Within HSE06 with spin–orbit coupling, holes in orthorhombic Mg2AsN3 [No. 36] is found to have a peak relaxation-time-normalized power factor at 300 K of 20 ×10¹⁰ W/(m K² s), a peak relaxation-time-normalized power factor at 600 K of 52 ×10¹⁰ W/(m K² s) and a peak relaxation-time-normalized power factor at 900 K of 67 ×10¹⁰ W/(m K² s). Within HSE06 with spin–orbit coupling, electrons in triclinic Nb2Se9 [No. 2] is found to have a peak relaxation-time-normalized power factor at 300 K of 12 ×10¹⁰ W/(m K² s), a peak relaxation-time-normalized power factor at 600 K of 24 ×10¹⁰ W/(m K² s) and a peak relaxation-time-normalized power factor at 900 K of 29 ×10¹⁰ W/(m K² s). Within r²SCAN with spin–orbit coupling, electrons in orthorhombic KCa4(BO3)3 [No. 40] is found to have a peak thermoelectric power factor per relaxation time at 300 K for a thermopower magnitude of 100 μV/K or more of 3.1 ×10¹⁰ W/(m K² s) and a peak thermoelectric power factor per relaxation time at 600 K for a thermopower magnitude of 100 μV/K or more of 11 ×10¹⁰ W/(m K² s). Electrons in trigonal K2Pb2Ge2O7 [No. 147] was studied in r²SCAN with spin–orbit coupling, where its peak relaxation-time-normalized power factor at 300 K equals 6.9 ×10¹⁰ W/(m K² s), its peak relaxation-time-normalized power factor at 600 K equals 21 ×10¹⁰ W/(m K² s) and its peak relaxation-time-normalized power factor at 900 K equals 36 ×10¹⁰ W/(m K² s). Electrons in rhombohedral ordered Hf0.25Zr0.75S2 [No. 166] was studied in r²SCAN with spin–orbit coupling (remark: The undoped crystal's own electrons and holes change the coefficient by 10 μV/K or more up to 10¹⁸ per cm³ at 900 K, and the second set's often at heavier doping and lower temperature too. Those values hang on the gap, and on giving electrons and holes the same relaxation time. r2SCAN usually makes a gap too narrow. HSE06 gives these bands a gap of 1.60 eV), where its peak relaxation-time-normalized power factor at 300 K equals 14 ×10¹⁰ W/(m K² s), its peak relaxation-time-normalized power factor at 600 K equals 39 ×10¹⁰ W/(m K² s) and its peak relaxation-time-normalized power factor at 900 K equals 67 ×10¹⁰ W/(m K² s). Within r²SCAN with spin–orbit coupling, electrons in CuGa5S8 [P-42m] is found to have a peak relaxation-time-normalized power factor at 300 K of 4.6 ×10¹⁰ W/(m K² s), a peak relaxation-time-normalized power factor at 600 K of 16 ×10¹⁰ W/(m K² s) and a peak relaxation-time-normalized power factor at 900 K of 33 ×10¹⁰ W/(m K² s). Holes in NaAuF4 [I4/mcm] was studied in r²SCAN with spin–orbit coupling, where its peak relaxation-time-normalized power factor at 300 K equals 21 ×10¹⁰ W/(m K² s), its peak relaxation-time-normalized power factor at 600 K equals 30 ×10¹⁰ W/(m K² s) and its peak relaxation-time-normalized power factor at 900 K equals 30 ×10¹⁰ W/(m K² s). Within HSE06 with spin–orbit coupling, electrons in chalcopyrite MgSnP2 is found to have a peak thermoelectric power factor per relaxation time at 300 K for a thermopower magnitude of 100 μV/K or more of 1.6 ×10¹⁰ W/(m K² s).